Task: estimate the rVV10 result for HfSnS2Se2 [Pm].
Answer: G_Hill 14.99 GPa, aggregate Young's modulus Y (VRH) 38.66 GPa and νH 0.289

Q: What does PET-OMAD-S (machine-learned potential) give for ZrSnO4 [I41md]?
A: The G_Hill is 66.17 GPa, the aggregate Young's modulus Y (VRH) is 178.0 GPa, the highest Γ-point phonon frequency of the simulation cell is 742.1 cm⁻¹, the enthalpy of mixing ΔH_mix from the P42/mnm end members SnO₂ and ZrO₂ is 31.86 meV atom⁻¹, the νH is 0.345 and the longitudinal wave velocity of the polycrystalline aggregate is 6.786 km/s.

Task: estimate the MACE-MPA-0 (machine-learned potential) result for intermetallic Ti₂V₃Mn [R3̄m].
Answer: G_Hill 63.50 GPa, aggregate Young's modulus Y (VRH) 167.6 GPa, second-order elastic constant C11 221.6 GPa, second-order elastic constant C12 92.57 GPa, second-order elastic constant C13 125.1 GPa and second-order elastic constant C33 291.3 GPa

Q: What does PET-OMat-S (machine-learned potential) give for Ta2WTi2 [I4mm]?
A: The G_Hill is 24.12 GPa, the aggregate Young's modulus Y (VRH) is 68.75 GPa, the second-order elastic constant C11 is 194.8 GPa, the second-order elastic constant C12 is 140.6 GPa, the second-order elastic constant C13 is 133.1 GPa and the second-order elastic constant C33 is 176.2 GPa.

Q: What does GFN1-xTB (tight binding) give for intermetallic Pd₇Sn [Fm3̄m]?
A: The G_Hill is 32.97 GPa, the aggregate Young's modulus Y (VRH) is 92.80 GPa, the second-order elastic constant C11 is 188.8 GPa, the second-order elastic constant C12 is 155.5 GPa, the second-order elastic constant C44 is 51.95 GPa and the νH is 0.407.

Task: estimate the DFT (LDA) result for InAsO₄ [I4₁/amd].
Answer: G_Hill 59.56 GPa, aggregate Young's modulus Y (VRH) 159.1 GPa, second-order elastic constant C11 246.5 GPa, second-order elastic constant C12 66.50 GPa and second-order elastic constant C13 128.9 GPa

Q: What does PET-MAD-S 1.6 (machine-learned potential) give for Cu2Al2SeTe3 [C2]?
A: The G_Hill is 24.31 GPa, the aggregate Young's modulus Y (VRH) is 63.61 GPa, the νH is 0.308, the longitudinal wave velocity of the polycrystalline aggregate is 4.125 km/s, the polycrystalline transverse sound velocity is 2.171 km/s and the ΘD (elastic) is 244.4 K.

Task: estimate the PET-OMat-S (machine-learned potential) result for Cu2InGaS4 [I-42m].
Answer: G_Hill 29.62 GPa, aggregate Young's modulus Y (VRH) 77.91 GPa, second-order elastic constant C11 95.12 GPa, second-order elastic constant C12 60.81 GPa, second-order elastic constant C13 57.24 GPa and second-order elastic constant C33 91.37 GPa